Simulation summary

When ruthenium substituting for zirconium (RuZr) in m-zirconium oxide (charge +1, spin 3/2, about C1 symmetry, nucleus: Ru with 6 O at 1.87 to 2.06 Å, part of the defect and with the most spin) is calculated with DFT-HSE06 (remark: transition-metal guests' couplings missed their lab check; the orbital term is left out, and may be large), the ¹⁰¹Ru isotropic hyperfine constant is 68.7 MHz and the axial component b of the ¹⁰¹Ru hyperfine tensor (A∥ = A_iso + 2b) is -2.07 MHz.
We ran PBEsol on HSE06 geometries on Ru on Ga's site in zinc-blende GaP (F-43m) (charge -1, spin 1, about C3v symmetry, nucleus: Ru with 4 P at 2.27 to 2.32 Å, part of the defect and with the most spin) (remark: transition-metal guests' couplings missed their lab check; the ground state is unsure; the orbital term is left out, and may be large) and found that its ¹⁰¹Ru isotropic hyperfine constant is 15.0 MHz and its axial component b of the ¹⁰¹Ru hyperfine tensor (A∥ = A_iso + 2b) is 14.4 MHz.